Simulation summary

When gamma-SeO2 (Pmc2_1, no. 26) is calculated with r2SCAN and r2SCAN+rVV10, the highest polar longitudinal frequency is 958 cm-1. When BiMnInO6 (P-31c, no. 163) is calculated with r2SCAN+U and HSE06, the highest polar longitudinal frequency is 677 cm-1. We ran r2SCAN and r2SCAN+rVV10 on SnBr2 (Pnma) and found that its highest polar longitudinal frequency is 185 cm-1. When ZnGaVO4 (C2/m, no. 12) is calculated with r2SCAN+U and HSE06, the highest polar longitudinal frequency is 703 cm-1. When RbK2Mn2F7 (I4/mmm, no. 139) is calculated with r2SCAN+U and HSE06, the highest polar longitudinal frequency is 478 cm-1. We ran r2SCAN and r2SCAN+rVV10 on Mg2HgSe3 (Cc) and found that its highest polar longitudinal frequency is 325 cm-1. We ran r2SCAN and HSE06 on CuHPO4 (R-3) and found that its highest polar longitudinal frequency is 3365 cm-1. When ordered BeTe0.5Se0.5 (P-4m2, no. 115) is calculated with r2SCAN, the highest polar longitudinal frequency is 530 cm-1. When LiSr2(CN2)I3 (Fd-3m, no. 227) is calculated with r2SCAN, the highest polar longitudinal frequency is 2041 cm-1. When delta-Y2S3 (P2_1/m, no. 11) is calculated with r2SCAN, the highest polar longitudinal frequency is 365 cm-1. When Ba3V4O13 (C2/c, no. 15) is calculated with r2SCAN, the highest polar longitudinal frequency is 986 cm-1. When SrBiCuS3 (P2_1/m, no. 11) is calculated with r2SCAN, the highest polar longitudinal frequency is 286 cm-1. We ran r2SCAN and r2SCAN+rVV10 on ScInSe3 (Cmc21) and found that its highest polar longitudinal frequency is 288 cm-1. We ran r2SCAN+U and HSE06 on CrZrF6 (I4/mmm, no. 139) (remark: has imaginary modes) and found that its highest polar longitudinal frequency is 660 cm-1. When calcite-type VBO3 (R-3c, no. 167) is calculated with PBEsol+U, the highest polar longitudinal frequency is 1336 cm-1. We ran r2SCAN+U and HSE06 on TbNi(SO4)(OH)3 (Pnma, no. 62) and found that its highest polar longitudinal frequency is 3643 cm-1.